Pd9Al2Cd in P-3m1, trigonal
functional: MS-B86bl
calculated electronic band gap: 0.00 eV

Hf2MnN in Cmcm
functional: hybrid DFT (HSE06)
total magnetic moment per atom: 0.96 μB/atom

Ni2AuCu in P4/mmm, tetragonal
functional: DFT (r2SCAN)
atomic volume: 12.5 Å³/atom

MgIr2Ga in P4/mmm, tetragonal, (100) plane strained biaxially by +1.5%, remaining dimensions unchanged
functional: AM05
electronic density of states near the Fermi level (within about 0.2 eV): 0.320 states/eV per atom
average Fermi velocity: 7.784 10⁵ m/s

CaRhAg in Imma, orthorhombic
functional: DFT (r2SCAN)
bulk resistivity at room temperature: 40.7 μΩ cm

Na2PbCdCl6 in R3
functional: DFT (r2SCAN)
atomic volume: 26.6 Å³/atom

CrAu2Pd in P4/mmm
functional: hybrid DFT (HSE06)
formation energy per atom: -0.23 eV per atom

Mg4CuGa in I422, tetragonal
functional: HSE03
second-order elastic constant C33: 83.47 GPa
second-order elastic constant C44: 29.00 GPa
ν_VRH: 0.329